Calculated properties

WSSe homobilayer with atomic sequence S-W-Se-Se-W-S from the bottom, on the sliding pathway from AbA BcB to AbA CaC, at -4% biaxial strain, sites lettered from the bottom, anions in capitals by HSE06-D3(BJ) on r2SCAN+rVV10 geometries (remark: not checked against measurements) => change in the electrostatic potential step (vacuum above minus below) 40.6 mV, switchable 2D polarization (half the magnitude of the change in the vertical dipole per area) 0.180 pC/m